First-principles data

DFT (r2SCAN) gives Ge-site Si complexed with Ge-site As in rutile GeO2 (charge +1, atom: As with 6 O at 1.83 to 1.86 Å, part of the defect) a ground-state partial charge on arsenic from Bader analysis of 2.79 e.
DFT (r2SCAN) gives As on Ga's site next to Mg on Ga's site in zinc-blende GaAs [F-43m] (charge +1, atom: As with 3 Ga at 2.42 to 2.43 Å and 1 Mg at 2.53 Å, 2.5 Å from the defect) a ground-state partial charge on arsenic from Bader analysis of -0.93 e and a change in As Bader charge relative to the perfect crystal of -0.26 e.
DFT (r2SCAN) gives Ga-site Be in CuAu-I ordered In0.5Ga0.5As (In and Ga in alternate (001) planes (the real alloy is mostly random), charge -1, atom: As with 1 Be at 2.32 Å, 1 Ga at 2.47 Å and 2 In at 2.61 Å, 2.3 Å from the defect) a ground-state partial charge on arsenic from Bader analysis of -0.93 e and a change in As Bader charge relative to the perfect crystal of -0.24 e.
DFT (r2SCAN) gives Si-site Mg complexed with Si-site As in 4H-SiC (4H polytype, charge -1, on the Si site with 4 C at 1.88 to 1.89 Å, atom: As with 4 C at 1.85 to 1.94 Å, part of the defect) a ground-state partial charge on arsenic from Bader analysis of 1.36 e.
DFT (r2SCAN) predicts that an As vacancy complexed with Al-site Be in zincblende AlAs (charge +2, atom: As with 1 Be at 2.21 Å and 3 Al at 2.45 to 2.48 Å, 2.2 Å from the defect) has a ground-state partial charge on arsenic from Bader analysis of -2.04 e and a change in As Bader charge relative to the perfect crystal of -0.05 e.